- CrSbSe3 [P21/m], at 300 K: r2SCAN+rVV10 κL,a 5.4 W/(m·K), κph ∥ b 8.6 W/(m·K), lattice thermal conductivity along [001] 1.1 W/(m·K)
- AlRuO4 [P21/c], at 300 K: r2SCAN κL 26 W/(m·K), isotopically pure lattice thermal conductivity 27 W/(m·K), lattice thermal conductivity at a crystallite size of 100 nm 15 W/(m·K), phonon thermal diffusivity 9.0 mm²/s, CV 2.93 MJ/(m³ K), heat-capacity-weighted relative anharmonic linewidth (% of phonon frequency) 0.92